First-principles data

| Compound | Symmetry | Method | Remark | Result |
|---|---|---|---|---|
| Cs3SI (001) | Pnma | r²SCAN | perhaps lowered by a distortion | E_surf 0.18 J m⁻² |
| Sr2TiSiO6 | P2_12_12_1 | r2SCAN+rVV10 | - | volumetric mass density 4.33 g/cc; energy relative to competing phases 50 meV atom⁻¹; energy of cohesion 6.44 eV/atom |
| Cu6ZnSn | P-6m2 | r²SCAN | - | V/N 13.0 A^3/atom |
| Li2LaFe4As4 (001) | I4/mmm | r²SCAN | - | E_surf 0.37 J m⁻² |
| TiCu3Au2 | P4/mmm | r²SCAN | - | energy relative to competing phases 71 meV atom⁻¹; total density of states (TDOS) at EF 0.42 per eV per atom |
| Ti15MnC8 | R3m | r²SCAN | the magnetic order is undecided | magnetic moment per atom 0.00 μB per atom |
| Cs4CuGaTe4 | Pban | HSE | - | computed band-gap energy 2.24 eV |
| MgMnF6 | R-3 | r²SCAN | - | reaction energy for F2 evolution 4.29 eV per molecule; weight fraction released as F2 in the first step 9.8 % |
| AgBiRuO4 | Pmna | r2SCAN+rVV10 | - | volumetric mass density 7.92 g/cc; energy relative to competing phases 128 meV atom⁻¹; energy of cohesion 4.36 eV/atom |
| Mn2FeSbO6 | R3 | r2SCAN+U | - | heat of formation -1.87 eV/atom |
| La5Mn3N8 | Pmmm | r2SCAN with spin-orbit coupling in second variation | - | orbital magnetic moment of the most magnetic atom (r2SCAN) -0.010 Bohr magnetons |
| PdAs2S4 | P2_1/c | r2SCAN+rVV10 | - | computed band-gap energy 1.03 eV |